crystal & method & remark & ΔH_TS (T = 298 K, triplet, step 1/2, rel. to separated reactants) [kJ/mol] \\
\hline
gas-phase ligand exchange MoCp2Cl2 + AlH3 → MoHCpCl2 + AlH2Cp & PW6B95-D3(BJ)//ωB97X-D3(BJ) & not checked against measurements; a lower saddle may exist & 15.1 \\